Calculated properties

compound & theory & remark & result \\
\hline
Al₃Pd electrode on HfO₂ & r2SCAN meta-GGA & a learned potential made the glass & work function of the metal surface exposed by separating the interface 4.13 eV; unrelaxed W_sep 2.02 J m⁻² \\
Pb₃Mo electrode on Al₂O₃ & r2SCAN meta-GGA & a learned potential made the glass & work function of the metal surface exposed by separating the interface 3.89 eV; unrelaxed W_sep 0.263 J m⁻² \\
Sr₃Fe electrode on Al₂O₃ & r2SCAN meta-GGA & a learned potential made the glass & work function of the metal surface exposed by separating the interface 2.55 eV \\
GaY electrode on ZrO₂ & r2SCAN meta-GGA & a learned potential made the glass & work function of the metal surface exposed by separating the interface 2.99 eV; unrelaxed W_sep 3.38 J m⁻² \\
CoSc electrode on Al₂O₃ & r2SCAN meta-GGA & a learned potential made the glass & work function of the metal surface exposed by separating the interface 3.01 eV; unrelaxed W_sep 3.36 J m⁻² \\
Sb₃Mo electrode on HfSiO₄ & r2SCAN meta-GGA & a learned potential made the glass & work function of the metal surface exposed by separating the interface 4.39 eV; unrelaxed W_sep 0.167 J m⁻² \\
W₃Ru electrode on ZrO₂ & r2SCAN meta-GGA & a learned potential made the glass & work function of the metal surface exposed by separating the interface 4.33 eV; unrelaxed W_sep 2.92 J m⁻² \\
Pt electrode on HfSiO₄ & r2SCAN meta-GGA & a learned potential made the glass & work function of the metal surface exposed by separating the interface 5.33 eV; unrelaxed W_sep 0.649 J m⁻² \\